Computed values

3-hexyne adsorbed on bare Mo(110), molecular adsorption, coverage 0.89 nm⁻² by vdW-DF2 → shortest bond from adsorbate C to surface Mo 2.23 Å